DFT results

ZrTi3N4O2 (Cm)
functional: PBEsol
remark: doubtful
static dielectric constant ε_0: 101.3

NdInOSe2 (P4/nmm)
functional: PBEsol
lattice constant a: 3.987 Å
unit cell dimension c: 13.28 Å
D_calc: 6.812 g/cc
mean nearest-neighbour distance: 2.493 Å
smallest first-neighbour distance of oxygen: 2.309 Å
longest O–neighbour distance in the first coordination sphere: 2.309 Å